Calculated properties

Co5YSi3 in P6_3/m, hexagonal, (Co_Si + Si_Co) defect complex, charge: 0
functional: r2SCAN meta-GGA
remark: ends as another defect, in which an exchanged atom lies far from the site that it was given
energy to exchange two nearby atoms: 0.76 eV

NiAs-type SnPt (0001) in P6_3/mmc, hexagonal, terminated by half a plane of Pt over Sn
functional: r2SCAN meta-GGA
surface energy: 1.73 J/m2

InZn2AgTe4 (101) in I-42m, tetragonal, terminated by half a plane of Ag over Te, from the bulk band edges
functional: r2SCAN+rVV10
ionization potential: 5.23 eV

HfTi2Ni4Sb4 in I-42m, (001) surface, ending in half a plane of Ni over Sb, from the bulk band edges
functional: r2SCAN meta-GGA
ionization potential: 4.51 eV

monoclinic NaSbS2 (010) in C2/c, monoclinic, terminated by Na over Sb, from the bulk band edges
functional: r2SCAN meta-GGA
electron affinity: 3.26 eV

C5H7N2O3PZn in P2_1/c, monoclinic
functional: HSE06 hybrid DFT
calculated layer band gap: 4.21 eV

ordered InAs0.5P0.5 in I-42d, tetragonal, H_i defect, Δμ at the growth limit of lowest defect ΔHf
functional: r2SCAN+rVV10 with HSE06 band edges
formation energy with Fermi level in mid gap: 1.44 eV

ZrSiO4 in I4_1/amd, tetragonal, (Al_Si + P_Si) complex
functional: PBE0
binding energy (positive if they attract) (Al_Si(0) + P_Si(+1) → Al_Si–P_Si(+1)): 0.05 eV
binding energy (positive if they attract) (Al_Si(-1) + P_Si(+1) → Al_Si–P_Si(0)): 0.26 eV
binding energy (positive if they attract) (Al_Si(-1) + P_Si(-1) → Al_Si–P_Si(-2)): -0.17 eV

AgCuCdSnSe4 in I-4, Al on Sn's site, in the growth that favours it most
functional: r2SCAN+rVV10 with HSE06 band edges
formation energy with Fermi level at valence band top (charge 0): 0.73 eV
formation energy with Fermi level at valence band top (charge -1): 0.76 eV

ordered Mg0.125Zn0.875O (10-10) in P3m1, trigonal, terminated by MgZnO2 over Zn2O2, from the bulk band edges
functional: r2SCAN meta-GGA
ionization potential: 5.66 eV

GaSb, Be diffusing interstitially, zinc-blende, 2+ charge state
functional: r2SCAN meta-GGA
remark: r2SCAN's barrier changed by +0.40 eV from the smaller supercell to the larger, so it may not be converged in the cell's size
migration barrier (in all three dimensions): 0.36 eV

WSi2O6 in C2/c, Si and W on each other's sites, charge: 0
functional: r2SCAN+U
energy to exchange two nearby atoms: 2.21 eV

Ba2GaSnAs in P21/m, (10-1) surface, ending in Sn over Ba
functional: r2SCAN+rVV10
surface energy: 0.52 J/m2

Mg2Ge2As3P in C2, (100) surface, ending in half a plane of As over MgGe, from the bulk band edges
functional: HSE06 hybrid DFT
ionization potential: 5.56 eV

Tl2Te3 (100) in C2/c, monoclinic, terminated by half a plane of Te over Tl, from the bulk band edges
functional: r2SCAN+rVV10
ionization potential: 4.65 eV

TaGa3 in I4/mmm, (101) surface, ending in half a plane of Ga over Ga and Ta
functional: r2SCAN meta-GGA
outer atoms move out from slab middle (Ga): -0.16 Å